| Formula | Case | Theory | Remark | Ge–H distance of the newly created bond at the product geometry [Å] |
|---|---|---|---|---|
| Ge(111), with one H on each top Ge atom | etch step (*Ge)Ge(OH)3 + H2O(g) → *GeH + Ge(OH)4(g) (H2O breaking the last Ge-Ge back bond; once the site has reacted with 2 H2O), 1.25 nm² cell | r2SCAN+rVV10 | may include the relief of strain in an etched pit | 1.53 |